Formula & Symmetry & Case & Method & Result \\
\hline
cubic Sr$_2$AgSb & Fm$\bar{3}$m, #225 & - & DFT-PBEsol & wavenumber of the lowest-lying optical phonon at the Brillouin zone centre (negative if imaginary) 58.43 cm^-1 \\
orthorhombic C$_4$H$_6$I$_2$N$_2$Zn & Cmcm, #63 & under 8 GPa pressure & rVV10 & wavenumber of the lowest-lying optical phonon at the Brillouin zone centre (negative if imaginary) -312.7 cm^-1 \\
tetragonal VNb$_9$ & P4/mmm, #123 & - & GFN1-xTB (tight binding) & wavenumber of the lowest-lying optical phonon at the Brillouin zone centre (negative if imaginary) 44.29 cm^-1 \\
vacancy-ordered double perovskite cesium tellurium bromide & - & - & DFT-PBEsol & wavenumber of the lowest-lying optical phonon at the Brillouin zone centre (negative if imaginary) 28.59 cm^-1; ⟨ε$_∞$⟩ 4.225; zero-frequency electronic refractive index (directional average) 2.055; double refraction (n$_e$ − n$_o$) 0.000 \\
orthorhombic BaLa$_3$Te$_4$ & Cmmm, #65 & - & PET-MAD-S 1.6 (machine-learned potential) & wavenumber of the lowest-lying optical phonon at the Brillouin zone centre (negative if imaginary) -68.77 cm^-1 \\
MgHgPb2P4 & I-4 & - & DFT-PBEsol & wavenumber of the lowest-lying optical phonon at the Brillouin zone centre (negative if imaginary) 41.99 cm^-1 \\
tetragonal GdSb$_2$O$_4$Cl & P4/mmm, #123 & - & N12 & wavenumber of the lowest-lying optical phonon at the Brillouin zone centre (negative if imaginary) 64.88 cm^-1 \\
rhombohedral CaYSe$_2$ & R$\bar{3}$m, #166 & - & SevenNet-l3i5 (machine-learned potential) & wavenumber of the lowest-lying optical phonon at the Brillouin zone centre (negative if imaginary) 119.5 cm^-1 \\
orthorhombic ZrNbHg$_6$ & Amm2, #38 & - & PET-MAD-S 1.6 (machine-learned potential) & wavenumber of the lowest-lying optical phonon at the Brillouin zone centre (negative if imaginary) 28.45 cm^-1 \\
PdFe4 & C2/m & - & SevenNet-l3i5 (machine-learned potential) & wavenumber of the lowest-lying optical phonon at the Brillouin zone centre (negative if imaginary) 125.5 cm^-1 \\
rhombohedral ScInGaNiO$_6$ & R3, #146 & - & PET-OMat-S (machine-learned potential) & wavenumber of the lowest-lying optical phonon at the Brillouin zone centre (negative if imaginary) 139.7 cm^-1 \\
hexagonal TaRuGe & P$\bar{6}$m2, #187 & - & DFT-HSE06 & wavenumber of the lowest-lying optical phonon at the Brillouin zone centre (negative if imaginary) 120.8 cm^-1 \\